formula	system	functional	remark	result
Ga(OH)2(H2O)-PH2 + H2O2 reaction in water (Ga–P bond oxidation, cluster model of GaP)	without extra explicit H₂O, c(etchant) = 1 mol/L, stepwise oxidation route	r2SCAN-D4/SMD//B3LYP-D4	this method missed its lab check; B3LYP-D4 and ωB97M-V disagree, so the saddle may be misplaced; the metal has fewer neighbors than in many solids, so may react far more easily than its film; the metal may hold too few waters; ωB97M-V's barriers on metals are below measured ones	activation free energy at 25 °C (largest rise from the reactants or any earlier minimum) 66.6 kJ/mol; log10 of the Eyring rate constant per bond (s⁻¹) at 25 °C and 1 M etchant 1.1
the aqueous cleavage of the Si-N bond of SiCl(OH)2-NHSiH3 (a cluster model of nitride with leftover Cl) by HF with H3PO4	3 further explicit waters, etchant at 1 mol/L, its parts already together, an alternative to the lowest path found, associative path	ωB97M-V/C-PCM//B3LYP-D4	this method missed its lab check; ωB97M-V's Si-N barriers are far below those from measured etch rates	activation free energy at 25 °C (largest rise from the reactants or any earlier minimum) 52.1 kJ/mol